r2SCAN run on Pa2AsN2 (space group P-3m1) finished: As 4p orbital occupancy per atom = 3.5, centroid of the occupied As 4p PDOS (EF = 0) = -2.60 eV, N 2p orbital occupancy per atom = 3.7, centroid of the occupied N 2p PDOS (EF = 0) = -4.13 eV